manganese chromium tin oxide (MnCr<sub>2</sub>SnO<sub>6</sub>) (space group R3)
functional: r²SCAN
ΔH<sub>f</sub>: -2.1 eV atom⁻¹

intermetallic Fe<sub>2</sub>CoNi<sub>5</sub> (space group P2/m)
functional: PBEsol
mixing enthalpy with respect to P2/m Co<sub>3</sub>Ni<sub>5</sub> and P2/m Fe<sub>3</sub>Ni<sub>5</sub>: -26.84 meV/atom
Voigt-Reuss-Hill Poisson ratio ν<sub>VRH</sub>: 0.292
aggregate compressional wave velocity V<sub>P</sub>: 6.396 km s⁻¹
aggregate shear-wave velocity V<sub>S</sub>: 3.469 km s⁻¹
Debye temperature from elastic constants: 524.8 K

titanium indium carbide (Ti<sub>2</sub>InC) (space group P6<sub>3</sub>/mmc)
functional: LDA
mean density of states in a window of roughly ±0.2 eV centred on E<sub>F</sub>: 0.307 states/eV per atom

Na<sub>2</sub>Be<sub>2</sub>AsP (space group Imma)
functional: PBEsol
static dielectric constant ε<sub>0</sub>: 13

Al<sub>3</sub>InGa<sub>2</sub>As<sub>2</sub>P<sub>4</sub> (space group C2)
functional: SCAN
remark: doubtful: it includes the strain energy of another functional's geometry
mixing enthalpy with respect to I-4m2 In<sub>2</sub>GaAsP<sub>2</sub> and I-4m2 Al<sub>2</sub>GaAsP<sub>2</sub>: 2.822 meV/atom

InGa2AlO6 (space group R-3), -0.75% biaxial strain in the (0001) plane
functional: PBEsol
average volume per atom: 10 Å³ per atom

Ta2V (space group I4/mmm), on the lattice of Ta2Nb
functional: HSE06
calculated VBM–CBM gap: 0.0 eV

sodium strontium cesium chloride (NaSr<sub>2</sub>CsCl<sub>6</sub>) (space group R3), same cell size and shape as NaSr<sub>2</sub>TlCl<sub>6</sub>
functional: DD-r2SCANH
calculated minimum direct energy gap: 8.615 eV

intermetallic CaAu<sub>4</sub>ZnIn (space group I-4m2)
functional: HISS
calculated VBM–CBM gap: 0.0 eV

Ti2GaSn (space group I-4m2)
functional: PBEsol
lowest zone-centre optic mode frequency (negative when imaginary): 131.8 cm-1
ρ<sub>ab</sub> (phonon-limited, 300 K): 31.25 micro-ohm cm
e-ph resistivity at room temperature (I ∥ c): 28.34 micro-ohm cm
electron-phonon coupling strength λ: 0.316
electronic mean free path at room temperature: 5.077 nm

BaMoO<sub>4</sub> (barium molybdate) (space group P2<sub>1</sub>/m)
functional: r²SCAN
ΔH<sub>f</sub>: -2.7 eV atom⁻¹
measured: BaMoO4 (I41/a): formation enthalpy = -370 kcal/mol (298 K)

B3NP2 (space group Imm2), +3.6% uniaxial strain along [001], other dimensions held
functional: GW (G₀W₀@HSE06)
calculated minimum direct energy gap: 2.373 eV

intermetallic MgZrIrGa (space group F-43m)
functional: HSE06
calculated minimum direct energy gap: 1.823 eV

Ba<sub>2</sub>SnOS<sub>3</sub> (space group Immm)
functional: HSE06
lowest zone-centre optic mode frequency (negative when imaginary): -48.08 cm-1

cubic perovskite BaMoO<sub>3</sub> (space group Pm-3m), uniaxial [111] strain of -1%
functional: HSE12s+SOC
calculated VBM–CBM gap: 0.0 eV

LaCoIn5 (space group P4/mmm)
functional: r²SCAN
remark: without LO-TO splitting
ω<sub>max</sub>(Γ): 181 cm-1

Ge<sub>4</sub>Si<sub>3</sub>C (space group Pm), (100) biaxial strain, ε<sub>∥</sub> = -3.6%, ε<sub>⊥</sub> = 0
functional: PET-OMat-S (machine-learned potential)
remark: without LO-TO splitting
ω<sub>max</sub>(Γ): 615 cm-1

K5AuO2Te (space group P4/mmm)
functional: PBEsol
remark: without LO-TO splitting
ω<sub>max</sub>(Γ): 596 cm-1

Ca2Zn3 (space group P-3m1)
functional: PBEsol
average volume per atom: 25 Å³ per atom

magnesium cobalt boride (MgCo<sub>2</sub>B<sub>2</sub>) (space group I4/mmm)
functional: RPA@r2SCAN
ΔH<sub>f</sub>: -0.2 eV atom⁻¹

In<sub>5</sub>P<sub>4</sub>Sb (space group I-4), same cell size and shape as In<sub>5</sub>As<sub>4</sub>Sb
functional: PBEsol
remark: without LO-TO splitting
ω<sub>max</sub>(Γ): 291 cm-1

intermetallic TaNb (space group P2<sub>1</sub>/m)
functional: SCAN+rVV10
ΔH<sub>f</sub>: 0.0 eV atom⁻¹

intermetallic Mn<sub>2</sub>CoGa (space group P4mm)
functional: HSE06
remark: doubtful: it relaxed to a cell whose proportions differ from the given one's by over 8%
ΔH<sub>f</sub>: -0.1 eV atom⁻¹

δ′-dititanium nitride, biaxially strained by +2% in the (001) plane
functional: r²SCAN
lowest zone-centre optic mode frequency (negative when imaginary): 215.4 cm-1